With transition-state theory on ωB97M-V//r²SCAN+rVV10, we obtain for bis(cyclopentadienyl)dimethylhafnium adsorbed on a full inhibitor layer of butylphosphonic acid (bound by BuPO3H2 + OH* → PC4H10O3* + H2O; 3.4 per nm²) on amorphous SiO2 with 4.1 OH per 100 Å² of surface (lateral cell area 1.45 nm², under 10 Pa of gas) (remark: not checked against measurements; one patch of a glass that a learned potential made; the slab has a lower form; with estimated vibrations) a log10 of the equilibrium fractional coverage by the intact molecule at 250 °C, ignoring reactions of -6.4.

With transition-state theory on optB88-vdW//r²SCAN+rVV10, we obtain for bis(ethylbenzene)molybdenum adsorbed on a full inhibitor layer of acetic acid (bound by AcOH → C2H3O* + O* + ½ H2; 3.9 per nm²) on clean molybdenum (110) surface (lateral cell area 1.54 nm², under 10 Pa of gas) (remark: not checked against measurements; its electronic state is in doubt; with estimated vibrations) a log10 of the equilibrium fractional coverage by the intact molecule at 250 °C, ignoring reactions of -1.3.

Calculations on (tert-butyl)(dimethylamino)dimethylsilane adsorbed on clean TiN(100) surface (lateral cell area 1.16 nm², under 10 Pa of gas) with transition-state theory on r²SCAN+rVV10 (remark: not checked against measurements) yield a log10 of the equilibrium fractional coverage by the intact molecule at 250 °C, ignoring reactions of -5.8.

With transition-state theory on r²SCAN+rVV10, we obtain for RuO4 adsorbed on a full inhibitor layer of hexafluoroacetylacetone (enol) (bound by Hhfac → C5HO2F6* + ½ H2; 2.5 per nm²) on clean ruthenium (0001) surface (lateral cell area 1.57 nm², under 10 Pa of gas) (remark: not checked against measurements; it binds more strongly between the inhibitors; with estimated vibrations) a log10 of the equilibrium fractional coverage by the intact molecule at 250 °C, ignoring reactions of -8.4.

With transition-state theory on ωB97M-V//r²SCAN+rVV10, we obtain for dichlorobis(cyclopentadienyl)hafnium adsorbed on a full inhibitor layer of acetic acid (bound by AcOH + NH2* → C2H3O2* + NH3; 4.3 per nm²), less one molecule per cell, on amorphous Si3N4 with 4.3 NH2 and 4.3 NH per nm² (1.16 nm² cell, gas at 10 Pa) (remark: not checked against measurements; one patch of a glass that a learned potential made; the slab has a lower form; with estimated vibrations) a log10 of the equilibrium fractional coverage by the intact molecule at 250 °C, ignoring reactions of -3.1.

With transition-state theory on rev-vdW-DF2//r²SCAN+rVV10, we obtain for tetrakis(ethylmethylamido)hafnium adsorbed on a full inhibitor layer of butylphosphonic acid (bound by BuPO3H2 → PC4H10O3* + ½ H2; 5.4 per nm²) on bare W(110) (1.48 nm² cell, gas at 10 Pa) (remark: not checked against measurements; with estimated vibrations) a log10 of the equilibrium fractional coverage by the intact molecule at 250 °C, ignoring reactions of -11.5.

Calculations on Mo(CO)6 adsorbed on a full inhibitor layer of CF3COOH (bound by CF3COOH + OH* → C2O2F3* + H2O; 3.6 per nm²), less one molecule per cell, on amorphous Al2O3 with 7.2 OH per 100 Å² of surface (lateral cell area 1.11 nm², under 10 Pa of gas) with transition-state theory on HSE06-D3(BJ)//r²SCAN+rVV10 (remark: not checked against measurements; one patch of a glass that a learned potential made; the slab has a lower form; with estimated vibrations) yield a log10 of the equilibrium fractional coverage by the intact molecule at 250 °C, ignoring reactions of -3.9.

Calculations on MoO2Cl2 adsorbed on a full inhibitor layer of acetic acid (bound by AcOH → C2H3O2* + ½ H2; 6.8 per nm²), less one molecule per cell, on clean cobalt (0001) surface (lateral cell area 1.47 nm², under 10 Pa of gas) with transition-state theory on r²SCAN+rVV10 (remark: not checked against measurements; the inhibitors move aside, over an unknown barrier; with estimated vibrations) yield a log10 of the equilibrium fractional coverage by the intact molecule at 400 °C, ignoring reactions of -1.4.